First-principles data

Fe4Ni in No. 139 by PET-OMat-S (machine-learned potential) -> minimum optical phonon frequency ω_min at the Γ point (imaginary modes negative) 155.3 1/cm
CaInAs in No. 189, at the lattice parameters of CaAgAs by PET-OMAD-S (machine-learned potential) -> minimum optical phonon frequency ω_min at the Γ point (imaginary modes negative) -57.55 1/cm
Sc5In2N7 in C2/m, C2/m order with 38% unlike pairs by DFT (r2SCAN) -> minimum optical phonon frequency ω_min at the Γ point (imaginary modes negative) 116.1 1/cm
In2GaAlO6 in No. 187, ε_biax = +2% in the (11-20) plane, all other strains zero by DFT-PBEsol -> minimum optical phonon frequency ω_min at the Γ point (imaginary modes negative) 83.35 1/cm, ⟨ε_∞⟩ 4.395, zero-frequency electronic refractive index (directional average) 2.096
Pd4Al3Pb in No. 146 by PET-MAD-S 1.6 (machine-learned potential) -> minimum optical phonon frequency ω_min at the Γ point (imaginary modes negative) 85.49 1/cm
SnSe2, sheet, +2.4% uniaxial strain in its plane, at right angles to a shortest lattice vector by DFT-PBE -> minimum optical phonon frequency ω_min at the Γ point (imaginary modes negative) 102.4 1/cm
Na3As-type Rb3As, +1% (0001) biaxial strain by DFT-PBE -> minimum optical phonon frequency ω_min at the Γ point (imaginary modes negative) 33.65 1/cm
SiC in No. 187, +1.2% (0001) biaxial strain by GFN1-xTB (tight binding) -> minimum optical phonon frequency ω_min at the Γ point (imaginary modes negative) 14.95 1/cm
anatase TiO2 in I41/amd by PET-OMat-S (machine-learned potential) -> minimum optical phonon frequency ω_min at the Γ point (imaginary modes negative) 98.84 1/cm
LiMgPdAu in No. 216 by optB86b-vdW -> minimum optical phonon frequency ω_min at the Γ point (imaginary modes negative) 128.9 1/cm
NaInB2C2 in No. 164 by PET-OMat-S (machine-learned potential) -> minimum optical phonon frequency ω_min at the Γ point (imaginary modes negative) -66.48 1/cm
Al2GeSiO7 in No. 8 by DFT-PBEsol -> minimum optical phonon frequency ω_min at the Γ point (imaginary modes negative) -46.08 1/cm, ⟨ε_∞⟩ 3.239, zero-frequency electronic refractive index (directional average) 1.800
OsTeSe in Pmn21 by DFT-PBEsol -> minimum optical phonon frequency ω_min at the Γ point (imaginary modes negative) 98.31 1/cm
galena (PbS) in No. 225, ε_biax = +1% in the (001) plane, all other strains zero by DFT (LDA) -> minimum optical phonon frequency ω_min at the Γ point (imaginary modes negative) 25.81 1/cm
Ti4ZnSnN2 in No. 187 by PET-OMAD-S (machine-learned potential) -> minimum optical phonon frequency ω_min at the Γ point (imaginary modes negative) 81.60 1/cm
HgZnNCl in No. 156, at the lattice parameters of CdZnNCl by PBE+D3(BJ) -> minimum optical phonon frequency ω_min at the Γ point (imaginary modes negative) 44.09 1/cm
ScAlN2 in No. 123, +0.8% (110) biaxial strain by DFT (LDA) -> minimum optical phonon frequency ω_min at the Γ point (imaginary modes negative) 159.4 1/cm
fluorite-type LuH2 in Fm-3m by PET-OMat-S (machine-learned potential) -> minimum optical phonon frequency ω_min at the Γ point (imaginary modes negative) 978.3 1/cm
Cd6SeTe5 in No. 8 by PET-MAD-S 1.6 (machine-learned potential) -> minimum optical phonon frequency ω_min at the Γ point (imaginary modes negative) 27.77 1/cm
Cd7HgTe8 in No. 8 by SevenNet-0 (machine-learned potential) -> minimum optical phonon frequency ω_min at the Γ point (imaginary modes negative) 26.07 1/cm
Cu2ScAlO4 in No. 164 by PBE+U -> minimum optical phonon frequency ω_min at the Γ point (imaginary modes negative) 48.21 1/cm
HfS2, freestanding sheet, uniaxial strain ε_yy = +3%, y in-plane and ⊥ shortest lattice vector by r²SCAN+rVV10 -> minimum optical phonon frequency ω_min at the Γ point (imaginary modes negative) 146.1 1/cm
Mn2SeTe in No. 156 by PET-OMat-S (machine-learned potential) (remark: not the ground state) -> minimum optical phonon frequency ω_min at the Γ point (imaginary modes negative) 41.58 1/cm
NaH in No. 225, ε_biax = +2% in the (001) plane, all other strains zero by PET-OMat-S (machine-learned potential) -> minimum optical phonon frequency ω_min at the Γ point (imaginary modes negative) 423.0 1/cm
Fe3PdPt3Ni5 in No. 47 by MACE-MPA-0 (machine-learned potential) -> minimum optical phonon frequency ω_min at the Γ point (imaginary modes negative) 82.53 1/cm
CdZnTe2 in R3m, +2% biaxial strain in the (0001) plane, other dimensions held by DFT (LDA) -> minimum optical phonon frequency ω_min at the Γ point (imaginary modes negative) 36.59 1/cm
SnF2 in No. 92, +2% (110) biaxial strain by DFT-PBE -> minimum optical phonon frequency ω_min at the Γ point (imaginary modes negative) 25.87 1/cm, ⟨ε_∞⟩ 3.109, zero-frequency electronic refractive index (directional average) 1.763
AuCuI2 in No. 156 by WC -> minimum optical phonon frequency ω_min at the Γ point (imaginary modes negative) 18.50 1/cm
YInN2 in No. 166 by SevenNet-l3i5 (machine-learned potential) -> minimum optical phonon frequency ω_min at the Γ point (imaginary modes negative) 114.0 1/cm
InGaS3 in No. 161, -3% (0001) biaxial strain by DFT-PBEsol -> minimum optical phonon frequency ω_min at the Γ point (imaginary modes negative) 62.75 1/cm
AgNO3 in No. 160 by DFT-PBE -> minimum optical phonon frequency ω_min at the Γ point (imaginary modes negative) -160.4 1/cm, ⟨ε_∞⟩ 3.304, zero-frequency electronic refractive index (directional average) 1.818, birefringence Δn (n_e − n_o) -0.349; vs measured: AgNO3 (Pbca): refractive index 1.729 (at 589 nm)
TlInNP in No. 160 by DFT-PBEsol -> minimum optical phonon frequency ω_min at the Γ point (imaginary modes negative) 41.12 1/cm